First-principles data

Compound, Symmetry, Case, Method, Remark, Result
TiCaF6, Fm-3m, "biaxial ε_∥ = +1%, (001) plane", PBEsol, doubtful, electron effective mass m* 4.52 m₀
Au2CdGeS4, Pmn21, on the lattice of Au2ZnGeS4, r2SCAN, -, mean nearest-neighbour distance 2.289 Å; mean bond length between the Cd site and its 4 nearest neighbours 2.593 Å
BaAu3Cu2, P6/mmm, -, TM, -, average DOS within approximately ±0.2 eV of the Fermi level 0.470 states/eV per atom
HgAg2SiSe2Te2, Pm, "uniaxially strained by -3.6% along [001], zero transverse strain", PBEsol, -, energy difference ΔE with respect to the unstrained lattice 8.308 meV/atom; σ_uniaxial (tensile > 0) -2.453 GPa